DFT results

Calculations on TlHI2 in C2/c, #15 with LDA (remark: doubtful) yield a hole effective mass (harmonic mean over directions) of 0.677 mₑ. Calculations on RbCs3Br8 in Cm, #8 with r2SCAN (remark: doubtful) yield a hole effective mass (harmonic mean over directions) of 1.009 mₑ. Calculations on PtMg2O4 in Pbam, #55 with r2SCAN (remark: doubtful) yield a hole effective mass (harmonic mean over directions) of 3.121 mₑ. Calculations on Bi2Ba3O8 in R-3m, #166 with PBEsol yield a hole effective mass (harmonic mean over directions) of 0.699 mₑ, a G_Hill of 13.09 GPa, a VRH Young's modulus of 36.85 GPa, a C11 of 84.01 GPa and a C12 of 37.87 GPa.